{"formula": "CaOCl", "sg": "C2/m", "xc": "PBEsol+D3", "calculated minimum direct energy gap [eV]": 2.894}
{"formula": "Al3N4Sc", "sg": "#38", "case": "uniaxial strain ∥ [010]: -0.8%", "xc": "DD-r2SCANH", "calculated minimum direct energy gap [eV]": 5.001}